DFT results

[TASK] interstitial O atom in the vicinity of the a-ZrO2/a-Al2O3 interface, located 1.2 Å from interface 2 within a-Al2O3, at q = 0 bonded to 1 Al + 1 O + 1 Zr, at q = -2 bonded to 2 Al + 1 Zr (remark: one site in one model; shallow levels aren't counted; the defect moves or rebonds away from this site; its depth differs with its charge): q(E_F = E_VBM), a-ZrO2 = 0.00 e, stable defect charge for the Fermi level at the bottom of the conduction band of amorphous ZrO2 = -2 e